Calculated properties

1. In$_2$MgSe$_4$ (space group I$\bar{4}$2m): WC (remark: without LO-TO splitting) maximum zone-center phonon frequency (no LO-TO splitting) 286 cm^-1
2. B$_4$NP$_2$As (space group R3m): PET-OMat-S (machine-learned potential) (remark: without LO-TO splitting) maximum zone-center phonon frequency (no LO-TO splitting) 953 cm^-1